Calculated properties

MgS2 (space group Pnnm) by DFT (PBEsol) -> polycrystalline shear modulus in the Voigt-Reuss-Hill approximation 31.22 GPa, aggregate Young's modulus Y (VRH) 80.62 GPa, Poisson's ratio (Voigt–Reuss–Hill average) 0.291, polycrystalline longitudinal sound velocity 6.428 km s⁻¹, S-wave velocity of the polycrystalline material 3.489 km s⁻¹
Cu2InBTe2Se2 (space group P1) by DFT (PBEsol) -> ΔH_f -0.1 eV atom⁻¹
ordered Ba0.5Sr1.5Zn (space group P4mm) by DFT (PBEsol) -> average DOS within approximately ±0.2 eV of the Fermi level 0.820 states/eV per atom
Ca4Cu4SbAs3 (space group I4mm) by r²SCAN+SOC -> V/N 20 Å^3/atom
Rb2ThAu2Te4 (space group C2/m), using the K2ThAu2Te4 cell parameters by hybrid DFT (HSE06) -> theoretical energy band gap 1.2 eV
TiPdNiGa (space group F-43m) by DFT (PBEsol) (remark: without LO-TO splitting) -> top zone-centre optical mode 228 cm-1
RbKBaSrI6 (space group R3) by DFT (PBEsol) (remark: without LO-TO splitting) -> top zone-centre optical mode 119 cm-1
MgS (space group P6_3mc), P63mc symmetry prior to optimization by hybrid DFT (HSE06) -> theoretical minimum direct energy gap 4.558 eV
Hf2S3Se (space group Pm), -2.25% biaxial strain in the (100) plane by rVV10 (remark: without LO-TO splitting) -> top zone-centre optical mode 321 cm-1
Mg3Y3AgSi2 (space group P-62m) by hybrid DFT (HSE06) -> theoretical energy band gap 0.0 eV
LuCu2In (space group Fm-3m), using the LuAu2In cell parameters by DFT (r2SCAN) -> average DOS within approximately ±0.2 eV of the Fermi level 0.374 states/eV per atom, average Fermi velocity 7.475 10⁵ m/s, directionally averaged bare plasma frequency 5.227 eV, product of resistivity and electron mean free path, averaged over directions 14.57 10⁻¹⁶ Ω m²
MoAs (space group P-6m2), -2% uniaxial strain parallel to [0001] by SevenNet-0 (machine-learned potential) -> V/N 16 Å^3/atom